Simulation summary

[DFT (PBEsol)] Zn₃Pd₂PtMg₃ (space group P6̄2m, hexagonal), neutral interstitial O, 27-site supercell, all Δμ = 0 relative to the elemental phases: energy of formation = -2.14 eV
[r2SCAN meta-GGA] Ru₃VSi₂ (space group P4/mmm, tetragonal), neutral Ru-on-vanadium antisite, 24-site supercell, all Δμ = 0 relative to the elemental phases: energy of formation = 1.17 eV